When the band of the O-H stretch of weakly hydrogen-bonded OH bonded to Si (the lower in wavenumber of 2 such; one mode per cell) at the reacting site after the step O-Hf(C5H5)(OH)2* + H2O → O-Hf(OH)3* + CpH (earlier: HfCp(NMe2)3 binds at O-H and loses NMe2 as HNMe2, then H2O replaces the grafted group's NMe2 with OH, releasing HNMe2 (twice)) on α-cristobalite SiO2(101) with 4.9 single silanols per nm² (1.6 nm² cell) is calculated with PBEsol (remark: the product may have lower forms), the mean bond length ⟨r⟩ of the stretching bonds is 0.983 Å.

When the band of the Hf-Cl stretch of Cl bonded to Hf (2 modes per cell) at the reacting site after the step HfCl4 → HfCl3* + Cl* on uncovered (111) face of iridium (computational cell 1.0 nm² in area) is calculated with PBEsol (remark: the product may have lower forms), the mean bond length ⟨r⟩ of the stretching bonds is 2.324 Å.

When the band of the N-C stretch of CH3 bonded to N (one mode per cell) at the reacting site after the step Si-H* + Hf(NEtMe)4 → Si-NEtMe* + HfH(NEtMe)3 on H-terminated Si(100)-(2×1) (one H per dimer atom) (computational cell 1.2 nm² in area) is calculated with r2SCAN+rVV10 (remark: the product may have lower forms), the mean bond length ⟨r⟩ of the stretching bonds is 1.456 Å, the Cartesian interatomic force constant along the bond is 19.9 eV/Å² and the share of the assigned vibration in the band is 31 %.

When the band of the antisymmetric C-H stretch of CH3 bonded to N (the higher in wavenumber of 2 such; 3 modes per cell) at the reacting site after the step Ge-H* + Hf(NMe2)4 → Ge-Hf(NMe2)3* + HNMe2 on Ge(111):H with one H on every atop site (computational cell 1.2 nm² in area) is calculated with rev-vdW-DF2 (remark: the product may have lower forms), the mean bond length ⟨r⟩ of the stretching bonds is 1.100 Å.

We ran r2SCAN+rVV10 on the band of the Hf-O stretch of O bonded to two Hf (mixed with the antisymmetric Hf-O stretch of O bonded to three Hf; skeletal bend at Hf bonded to Cl and four O; one mode per cell) at the reacting site after the step O-H* + (O)2HfCl2* → (O)3HfCl* + HCl (earlier: HfCl4 binds at O-H and loses Cl as HCl, then the grafted group loses Cl as HCl to another O-H; one surface proton had also moved) on hydroxylated (001)-oriented monoclinic HfO$_2$ surface with 7.6 × 10¹⁴ bridging OH/cm² (computational cell 1.1 nm² in area) (remark: the product may have lower forms) and found that its mean bond length ⟨r⟩ of the stretching bonds is 1.991 Å and its Cartesian interatomic force constant along the bond is 12.8 eV/Å².

When the band of the Al-Cl stretch of Cl bonded to Al and Mo (mixed with the antisymmetric Mo-Cl stretch of Cl bonded to Al and Mo; Al-Mo stretch of Mo bonded to four Al and four Cl; 3 modes per cell) at the reacting site before the step MoCl4* → MoCl3* + Cl* (earlier: MoCl5 dissociates at its bond to Cl) on uncovered (111) face of aluminum (computational cell 1.1 nm² in area) is calculated with PBEsol, the mean bond length ⟨r⟩ of the stretching bonds is 2.340 Å.

We ran PBEsol on the band of the Ga-C stretch of CH3 bonded to Ga (one mode per cell) at the reacting site before the step AlMe2* → AlMe* + Me* (earlier: AlMe3 monomer dissociates at its bond to Me) on bare amorphous InGaZnO4 (1.2 nm² cell) (remark: one small patch, and a learned potential made the glass) and found that its mean bond length ⟨r⟩ of the stretching bonds is 1.938 Å.

When the band of the symmetric Ru-F stretch of F bonded to three Ru (2 modes per cell) at the reacting site after the step WF5* → WF4* + F* (earlier: WF6 dissociates at its bond to F) on uncovered (0001) face of ruthenium (computational cell 1.0 nm² in area) is calculated with PBEsol (remark: the product may have lower forms), the mean bond length ⟨r⟩ of the stretching bonds is 2.231 Å.

We ran PBEsol on the band of the C-H stretch of CH3 bonded to Al and Mo (the lower in wavenumber of 2 such; one mode per cell) at the reacting site after the step AlHMe2 → AlMe2* + H* on uncovered (110) face of molybdenum (computational cell 1.1 nm² in area) (remark: the product may have lower forms) and found that its mean bond length ⟨r⟩ of the stretching bonds is 1.140 Å.

We ran r2SCAN+rVV10 on the band of the symmetric N-H stretch of NH2 bonded to Hf (2 modes per cell) at the reacting site after the step N-Hf(NH2)(NMe2)2* + NH3 → N-Hf(NH2)2(NMe2)* + HNMe2 (earlier: Hf(NMe2)4 binds at N-H and loses NMe2 as HNMe2, then NH3 replaces the grafted group's NMe2 with NH2, releasing HNMe2) on β-Si$_3$N$_4$(0001) with surface densities of 6.0 nm⁻² for NH$_2$ and 6.0 nm⁻² for NH (computational cell 1.5 nm² in area) (remark: the product may have lower forms) and found that its mean bond length ⟨r⟩ of the stretching bonds is 1.012 Å and its Cartesian interatomic force constant along the bond is 41.7 eV/Å².

When the band of the O-H stretch of hydrogen-bonded OH bonded to Si (7 modes per cell) at the reacting site before the step O-H* + Hf(NMe2)4 → O-Hf(NMe2)3* + HNMe2 on OH/4H-SiC(0001) (1 ML, Si on-top sites) (computational cell 1.0 nm² in area) is calculated with rev-vdW-DF2 (remark: an idealized termination), the mean bond length ⟨r⟩ of the stretching bonds is 0.983 Å.

When the band of the O-C stretch of CH3 bonded to O (one mode per cell) at the reacting site before the step OMe* → O* + CH3* (earlier: OMe is adsorbed alone) on uncovered (111) face of rhodium (computational cell 1.0 nm² in area) is calculated with r2SCAN+rVV10, the mean bond length ⟨r⟩ of the stretching bonds is 1.428 Å and the Cartesian interatomic force constant along the bond is 17.7 eV/Å².